Crystal & Symmetry & Functional & Real part of the relative permittivity at 633 nm & Imaginary part of the dielectric function at 633 nm \\
\hline
SrAgZn & Imm2, No. 44 & r²SCAN & -9.3 & 17 \\
Ba3Pd3Au2 & Cmcm, No. 63 & r²SCAN & 2.2 & 12 \\
V2Ni & Fmmm & r²SCAN & -6.8 & 27 \\
YRu2BC & Cmcm & r²SCAN & 0.71 & 23 \\